Computed values

a-InGaZnO (In:Ga:Zn = 1:3:2), defect-free, quenched sample 1 | HSE06 ΔSCF on r²SCAN geometries (remark: such values missed their lab check; a learned potential made the glass) | shift in the average binding-energy separation (O 1s minus In 3d) with respect to crystalline In$_{2}$O$_{3}$: 0.12 eV | Δ[E$_{B}$(O 1s) − E$_{B}$(Ga 2p)] (mean binding energies, relative to crystalline β-Ga$_{2}$O$_{3}$): -0.29 eV | shift in the average binding-energy separation (O 1s minus Zn 2p) with respect to crystalline ZnO: -0.19 eV
Ta (Im-3m, no. 229), under a constant hydrostatic pressure of 4 GPa, in tension along [100], other stresses relaxed, stress and strain counted from the hydrostatic state | DFT-r2SCAN | transverse strain ε_[010] under an applied tensile strain of 1%: -0.4 % | transverse strain ε_[010] under an applied tensile strain of 2.5%: -0.9 % | transverse strain ε_[010] under an applied tensile strain of 5%: -1.8 % | transverse strain ε_[010] under an applied tensile strain of 7.5%: -2.6 % | transverse strain ε_[010] under an applied tensile strain of 10%: -3.4 % | transverse strain ε_[010] under an applied tensile strain of 12.5%: -4.2 %
c-BN, O incorporated on the N sublattice, in its lowest form at each charge | DFT-r2SCAN (remark: not checked against measurements) | lowest principal value of the force dipole tensor at defect charge q = -1, Fermi level at the top of the valence band (positive when it dilates the crystal): 3.2 eV | elastic dipole P$_{mid}$ (intermediate eigenvalue, positive for outward expansion of the crystal), charge -1, E$_{F}$ = VBM: 13.6 eV | largest principal elastic dipole component, q = -1, Fermi level referenced to and set at the VBM (positive sign for lattice dilation): 17.5 eV
H-terminated Ge(100)-(2×1), one H per surface dimer atom, reaction Ge2H6 → GeH2(GeH3)* + H*, 1.28 nm² cell, gas at 10 Pa | transition-state theory on HSE06-D3(BJ)//r²SCAN+rVV10 (remark: r2SCAN+rVV10 missed its lab check on sticking probabilities; with estimated vibrations) | lg(r$_{net}$ / s⁻¹) per site, competing pathways excluded, T = 150 °C: -16.4 | lg(r$_{net}$ / s⁻¹) per site, competing pathways excluded, T = 250 °C: -13.0 | lg(r$_{net}$ / s⁻¹) per site, competing pathways excluded, T = 350 °C: -10.7 | lg(r$_{net}$ / s⁻¹) per site, competing pathways excluded, T = 450 °C: -9.0